Calculated properties

| Crystal | Theory | Remark | Substitution energy (Hf taken from solid Hf, Ti returned to solid Ti) [eV] |
|---|---|---|---|
| one Hf atom filling a single Ti vacancy 4.0 Å beneath the Al-terminated (110) facet of Al<sub>3</sub>Ti | r²SCAN+rVV10 on rescaled rev-vdW-DF2 geometries | the same calculation in rev-vdW-DF2 missed its lab check on pure metals; run without spin, though it may be magnetic | 0.14 |